HSE06 hybrid DFT gives the hydrogen interstitial in hexagonal La2O3 [P-3m1] (ground-state configuration in each charge state) (remark: not checked against measurements) a ΔE_form at ε_vol = -1.5% (hydrostatic), q = -1, EF at VBM of 34 meV, a ΔE_form at ε_vol = +1.5% (hydrostatic), q = -1, EF at VBM of -39 meV, a change in defect formation energy at -2% biaxial strain in the (001) plane for charge state -1, with the Fermi level at the VBM of 136 meV, a change in defect formation energy at +2% biaxial strain in the (001) plane for charge state -1, with the Fermi level at the VBM of -227 meV, a formation enthalpy change of the defect in charge state -1 with uniaxial loading along [100] to -1% strain, preferred orientation, Fermi energy at the valence-band edge of -21 meV and a formation enthalpy change of the defect in charge state -1 with uniaxial loading along [100] to +1% strain, preferred orientation, Fermi energy at the valence-band edge of -28 meV.
HSE06 hybrid DFT predicts that a pair made of nitrogen replacing carbon and boron replacing carbon in 3C-SiC (ground-state configuration in each charge state) (remark: not checked against measurements) has a change in defect formation energy at -1.5% volumetric strain under hydrostatic deformation, charge state 0 of 48 meV, a change in defect formation energy at +1.5% volumetric strain under hydrostatic deformation, charge state 0 of -48 meV, a strain-induced change in formation energy of the defect in charge state 0, most favourable orientation, (001) biaxial strain of -2% of 65 meV, a strain-induced change in formation energy of the defect in charge state 0, most favourable orientation, (001) biaxial strain of +2% of -98 meV, a formation enthalpy change of the defect in charge state 0 with uniaxial loading along [110] to -1% strain, preferred orientation of 17 meV and a formation enthalpy change of the defect in charge state 0 with uniaxial loading along [110] to +1% strain, preferred orientation of -26 meV.
DFT (PBEsol) predicts that chromium replacing titanium in C54-TiSi2 (remark: not checked against measurements) has a formation energy relative to the unstrained crystal at -1.5% hydrostatic volume strain of -103 meV, a formation energy relative to the unstrained crystal at +1.5% hydrostatic volume strain of 100 meV, an E_f(ε) − E_f(0) for biaxial strain ε = -2% in the (001) plane of -250 meV, an E_f(ε) − E_f(0) for biaxial strain ε = +2% in the (001) plane of 197 meV, a strain-induced shift in formation energy, uniaxial stress along [100], ε = -1% of -52 meV and a strain-induced shift in formation energy, uniaxial stress along [100], ε = +1% of 47 meV.
DFT (PBEsol) predicts that a substitutional beryllium dopant in hcp Ru (remark: this method missed its lab check) has a formation energy relative to the unstrained crystal at -1.5% hydrostatic volume strain of -100 meV, a formation energy relative to the unstrained crystal at +1.5% hydrostatic volume strain of 88 meV, an E_f(ε) − E_f(0) for biaxial strain ε = -2% in the (001) plane of -254 meV, an E_f(ε) − E_f(0) for biaxial strain ε = +2% in the (001) plane of 148 meV, a strain-induced shift in formation energy, uniaxial stress along [100], ε = -1% of -45 meV and a strain-induced shift in formation energy, uniaxial stress along [100], ε = +1% of 30 meV.
HSE06 hybrid DFT gives silicon replacing zirconium in monoclinic ZrO2 (ground-state configuration in each charge state) (remark: not checked against measurements) a change in defect formation energy at -1.5% volumetric strain under hydrostatic deformation, charge state 0 of 40 meV, a change in defect formation energy at +1.5% volumetric strain under hydrostatic deformation, charge state 0 of -46 meV, a ΔE_form (-2% biaxial strain, (001) plane, q = 0) of -372 meV, a ΔE_form (+2% biaxial strain, (001) plane, q = 0) of 130 meV, a ΔE^f (q = 0, σ ∥ [100], ε = -1%) of -24 meV and a ΔE^f (q = 0, σ ∥ [100], ε = +1%) of 23 meV.
HSE06 hybrid DFT gives interstitial Ru in monoclinic HfO2 [P21/c] (in its lowest form at each charge) (remark: the supercell may bias an open shell's anisotropy; not checked against measurements) a ΔE_form at ε_vol = -1.5% (hydrostatic), q = +1, EF at VBM of 170 meV, a ΔE_form at ε_vol = +1.5% (hydrostatic), q = +1, EF at VBM of -174 meV, a change in defect formation energy at -2% biaxial strain in the (001) plane for charge state +1, with the Fermi level at the VBM of 337 meV, a change in defect formation energy at +2% biaxial strain in the (001) plane for charge state +1, with the Fermi level at the VBM of -320 meV, a ΔE^f (q = +1, EF = Ev, σ ∥ [100], ε = -1%) of 71 meV and a ΔE^f (q = +1, EF = Ev, σ ∥ [100], ε = +1%) of -72 meV.
DFT (PBEsol) predicts that Rh on Ta's site in θ-TaN [P-6m2] (remark: not checked against measurements) has a formation energy relative to the unstrained crystal at -1.5% hydrostatic volume strain of 7 meV, a formation energy relative to the unstrained crystal at +1.5% hydrostatic volume strain of -13 meV, an E_f(ε) − E_f(0) for biaxial strain ε = -2% in the (001) plane of 22 meV, an E_f(ε) − E_f(0) for biaxial strain ε = +2% in the (001) plane of -110 meV, a strain-induced shift in formation energy, uniaxial stress along [100], ε = -1% of 9 meV and a strain-induced shift in formation energy, uniaxial stress along [100], ε = +1% of -14 meV.
DFT (PBEsol) gives a substitutional titanium dopant in alpha-Al (remark: this method missed its lab check) a formation energy relative to the unstrained crystal at -1.5% hydrostatic volume strain of -7 meV, a formation energy relative to the unstrained crystal at +1.5% hydrostatic volume strain of 9 meV, an E_f(ε) − E_f(0) for biaxial strain ε = -2% in the (111) plane of -3 meV, an E_f(ε) − E_f(0) for biaxial strain ε = +2% in the (111) plane of 32 meV, a strain-induced shift in formation energy, uniaxial stress along [100], ε = -1% of 0 meV and a strain-induced shift in formation energy, uniaxial stress along [100], ε = +1% of 2 meV.